Formula, Space group, Functional, Remark, Result
Mg4ZnO5, I4/mmm, rigid-ion Morse (force field), -, G_H 103.0 GPa; Young's modulus (Voigt–Reuss–Hill average) 257.5 GPa; elastic modulus C11 311.8 GPa; elastic modulus C12 94.80 GPa; elastic modulus C13 108.5 GPa; elastic modulus C33 300.7 GPa
Cd1 Hg2 S3 Se1 Zn1, "Pmm2, orthorhombic", Stillinger-Weber (force field), -, G_H 23.69 GPa; Young's modulus (Voigt–Reuss–Hill average) 63.20 GPa; highest Gamma-point phonon wavenumber of the calculated cell 422.7 cm^-1; alloy formation enthalpy from the Pmm2 parent compounds Cd₂Hg₂S₃Se and Zn₂Hg₂S₃Se 0.141 meV atom⁻¹; Poisson's ratio (Hill) 0.334; longitudinal sound velocity v_l (polycrystalline) 3.840 km/s
ordered Sc₀.₆Al₀.₄N, "Immm, orthorhombic", DFT (PBE), -, G_H 148.8 GPa; Young's modulus (Voigt–Reuss–Hill average) 362.0 GPa; Poisson's ratio (Hill) 0.217; longitudinal sound velocity v_l (polycrystalline) 9.942 km/s; polycrystalline transverse sound velocity 5.979 km/s; Debye temperature from elastic wave velocities 903.9 K
rosiaite-type PbSb₂O₆, -, MACE-MPA-0 (machine-learned potential), -, G_H 43.26 GPa; Young's modulus (Voigt–Reuss–Hill average) 111.5 GPa; elastic modulus C11 202.9 GPa; elastic modulus C12 90.27 GPa; elastic modulus C13 45.83 GPa; elastic modulus C33 96.76 GPa
Al1 As5 Ga2 In2, "P1, triclinic", PET-MAD-S 1.6 (machine-learned potential), -, G_H 34.01 GPa; Young's modulus (Voigt–Reuss–Hill average) 85.95 GPa; highest Gamma-point phonon wavenumber of the calculated cell 336.8 cm^-1; alloy formation enthalpy from the C2 parent compounds In₂Ga₃As₅ and In₂Al₃As₅ 1.087 meV atom⁻¹
Li2ZnSi3, P3m1, MACE-MPA-0 (machine-learned potential), -, G_H 28.45 GPa; Young's modulus (Voigt–Reuss–Hill average) 75.09 GPa; elastic modulus C11 104.8 GPa; elastic modulus C12 62.02 GPa; elastic modulus C13 44.39 GPa; elastic modulus C33 114.2 GPa
As1 Li4 Mg4 P3, "P-43m, cubic", MACE-MPA-0 (machine-learned potential), -, G_H 37.87 GPa; Young's modulus (Voigt–Reuss–Hill average) 93.57 GPa; highest Gamma-point phonon wavenumber of the calculated cell 380.3 cm^-1; alloy formation enthalpy from the F-43m parent compounds LiMgP and LiMgAs 7.967 meV atom⁻¹; Poisson's ratio (Hill) 0.235; longitudinal sound velocity v_l (polycrystalline) 7.053 km/s
In2AlBP4, Cm, r2SCAN meta-GGA, -, G_H 45.11 GPa; Young's modulus (Voigt–Reuss–Hill average) 114.7 GPa; Poisson's ratio (Hill) 0.271; empirical Vickers hardness estimate 6.812 GPa; longitudinal sound velocity v_l (polycrystalline) 6.017 km/s; polycrystalline transverse sound velocity 3.373 km/s
Li4ZrTiSi2O10, P4mm, rigid-ion Morse (force field), doubtful: it relaxed to a cell whose proportions differ from the given one's by over 8%, G_H 93.31 GPa; Young's modulus (Voigt–Reuss–Hill average) 236.6 GPa; highest Gamma-point phonon wavenumber of the calculated cell 1013 cm^-1; alloy formation enthalpy from the P4/nmm parent compounds Li₂TiSiO₅ and Li₂ZrSiO₅ 10.59 meV atom⁻¹; Poisson's ratio (Hill) 0.268; longitudinal sound velocity v_l (polycrystalline) 9.281 km/s
N4 Nb1 Ta2 V1, "Amm2, orthorhombic", SevenNet-0 (machine-learned potential), -, G_H 133.6 GPa; Young's modulus (Voigt–Reuss–Hill average) 354.5 GPa; highest Gamma-point phonon wavenumber of the calculated cell 559.4 cm^-1; alloy formation enthalpy from the Amm2 parent compounds TaNbN₂ and TaVN₂ 34.30 meV atom⁻¹; Poisson's ratio (Hill) 0.327; longitudinal sound velocity v_l (polycrystalline) 6.884 km/s
Co1 Fe2 Pd1, "P4/mmm, tetragonal", SevenNet-l3i5 (machine-learned potential), doubtful: it relaxed to a cell whose proportions differ from the given one's by over 8%, G_H 60.26 GPa; Young's modulus (Voigt–Reuss–Hill average) 159.2 GPa; elastic modulus C11 263.8 GPa; elastic modulus C12 36.44 GPa; elastic modulus C13 133.9 GPa; elastic modulus C33 203.2 GPa
Co2 Ni1 Si2 V1, "Pmn2₁, orthorhombic", MACE-MPA-0 (machine-learned potential), -, G_H 66.75 GPa; Young's modulus (Voigt–Reuss–Hill average) 179.7 GPa